{"formula": "HfF₄(100)", "case": "ligand transfer F* + Ga(NMe2)3 → NMe2* + GaF(NMe2)2, which hands NMe2 to a top Hf atom (originally bonded to 6 F), 1.52 nm² cell", "xc": "ωB97M-V//r²SCAN+rVV10", "remark": "r2SCAN+rVV10 missed its lab check on barriers; a higher saddle may lie on the way; a lower path may exist", "Ea from the adsorbed state [eV]": 0.79, "transition-state energy vs. reactants at infinite separation [eV]": -1.99, "ETS − E_products(ads) [eV]": 0.23, "maximum energy climb along the path through desorption, from any state to a later one [eV]": 2.77}
{"formula": "NiSi", "sg": "Pnma", "case": "interstitial Ag", "xc": "PBEsol on r²SCAN geometries", "remark": "not checked against measurements; it pushes an atom of Ni off its site", "heat of solution of Ag from bulk silver [eV]": 2.67}
{"formula": "gas-phase dissociative electron attachment e⁻ + tBuNH2 → tBu⁻ + NH2", "case": "parent molecule: tert-butylamine", "xc": "B2GP-PLYP-D3(BJ)//ωB97X-D3(BJ)", "remark": "not checked against measurements", "thermochemical threshold at 0 K [eV]": 3.63}
{"formula": "low-density a-InGaZnO₄ model with ρ = 5.24 g·cm⁻³", "case": "O atom (of a hydroxyl; neighbours Ga at 1.88 Å (which has 4 O), In at 2.15 Å (5 O); H at 0.966 Å; 0.97 Å from the defect) at interstitial H (charge +1; as a hydroxyl; nearest metals Ga at 2.4 Å, In at 2.6 Å, Zn at 3.2 Å, Zn at 3.4 Å and Ga at 3.8 Å), 1 eV broadening, energy scale calibrated to ZnO's measured peak", "xc": "r²SCAN with half a core hole", "remark": "not checked against measurements; a learned potential made the glass; the structure isn't a minimum in HSE06", "O K-edge absorption intensity at the top of peak 1 of 4 (as a cross section) [Mb]": 1.10, "O K-edge XAS peak cross-section (peak 2 of 4) [Mb]": 1.21, "O K-edge XANES peak cross-section (peak 3 of 4) [Mb]": 0.93, "absolute height of the 4th of 4 oxygen K-edge XAS peaks [Mb]": 0.67}
{"formula": "an isolated pair of neutral V and Xe atoms", "case": "lowest electronic state found, the interaction energy over the bare nuclei's repulsion", "xc": "scalar-relativistic r²SCAN", "remark": "not checked against measurements", "screening function at r = 0.7 Å": 0.0254, "screening function at r = 0.8 Å": 0.0184, "screening function at r = 0.9 Å": 0.0137}
{"formula": "NiH", "sg": "Fm-3m", "case": "r2SCAN structure", "xc": "PBEsol", "ballistic-limit conductance per cross-sectional area, current crossing the (001) plane [×10¹⁵ S/m²]": 1.10, "ballistic-limit conductance per cross-sectional area, current crossing the (110) plane [×10¹⁵ S/m²]": 1.08, "ballistic-limit conductance per cross-sectional area, current crossing the (111) plane [×10¹⁵ S/m²]": 1.03}
{"formula": "non-crystalline Al₂O₃ with 7.2 surface OH groups per square nanometer", "case": "reaction C2H5S* + H* → EtSH at a full inhibitor layer of ethanethiol (bound by EtSH + OH* → C2H5S* + H2O; 4.5 per nm²), 1.11 nm² cell", "xc": "transition-state theory on ωB97M-V//r²SCAN+rVV10", "remark": "r2SCAN+rVV10 missed its lab check on layers' densities and losses; an unconfirmed saddle; one patch of a glass that a learned potential made; the slab has a lower form; with estimated vibrations", "log10 of the net turnover frequency in s⁻¹ at 150 °C, neglecting competing reactions": -3.7, "log10 of the net turnover frequency in s⁻¹ at 250 °C, neglecting competing reactions": 0.3, "log10 of the net turnover frequency in s⁻¹ at 350 °C, neglecting competing reactions": 3.0, "log10 of the net turnover frequency in s⁻¹ at 450 °C, neglecting competing reactions": 4.9}
{"formula": "C11b MoSi2(110) / one sheet of graphene / C11b MoSi2(110) junction", "case": "listed from the bottom up, matched at 4:13:4 surface cells, strained by up to 1.1%, each crystal's close-packed rows turned from the last one's by 16° then 16°, taking the sheet's zigzag rows", "xc": "rev-vdW-DF2", "remark": "the same calculation in r2SCAN missed its lab check; an idealized interface", "work of adhesion (between the graphene and the upper MoSi2) [J/m²]": 0.47}
{"formula": "pristine NiAl(110)", "case": "N atom (bonded to H and 2 C, and to Al of the surface) of intact adsorbed HNEt2, coverage 1.08 per nm²", "xc": "r²SCAN ΔSCF on r²SCAN+rVV10 geometries", "remark": "not checked against measurements", "core-level N 1s binding-energy shift (relative to N bonded to H and 2 C in gaseous HNEt2, after adding the adsorbate-free surface's work function) [eV]": 0.36, "initial-state part of the N 1s shift (relative to N bonded to H and 2 C in gaseous HNEt2, after adding the adsorbate-free surface's work function) [eV]": 2.94, "final-state (screening) part of the N 1s shift (relative to N bonded to H and 2 C in gaseous HNEt2, after adding the adsorbate-free surface's work function) [eV]": -2.58}
{"formula": "β-Si₃N₄(0001) with NH₂ and NH coverages of 6.0 and 6.0 nm⁻²", "case": "band of the antisymmetric C-H stretch of CH3 bonded to N (the higher in wavenumber of 2 such; one mode per cell) at the reacting site after the step N-H* + Hf(NEtMe)4 → N-Hf(NEtMe)3* + HNEtMe, 1.5 nm² cell", "xc": "PBEsol", "remark": "such values missed their lab check in r2SCAN+rVV10; the product may have lower forms", "harmonic frequency [1/cm]": 2985}
{"formula": "monoclinic HfZrO₄", "sg": "Pc", "case": "Zr vacancy (V(Zr)), net spin 0 μB at charge 0 and 1 μB at charge -1", "xc": "r2SCAN", "remark": "the same atoms are lower as another defect", "configuration coordinate displacement ΔQ for the 0/-1 transition [amu^½ Å]": 6.53, "maximum atomic displacement between charge states 0 and -1 [Å]": 1.09}
{"formula": "interfacial S in the Cu(111)/Ta-TaN(0001) coincidence interface (Ta-terminated TaN, WC structure type)", "case": "one solute atom per 0.66 nm², matched at 4:3 surface cells, rotated by 30°, TaN strained by -0.6% and -0.6%", "xc": "r2SCAN", "remark": "not checked against measurements; an idealized interface, with no sites tried inside the TaN", "solute segregation energy to the lowest-energy site from a substitutional site in bulk Cu (negative if bound) [eV]": -1.02}